Compound, Method, Remark, E_seg relative to the most stable bulk W site (negative = bound) [eV]
Si diffusion along the Σ3 (110) twist grain boundary in bcc W, PBEsol, the same calculation in r2SCAN missed its lab check, -0.27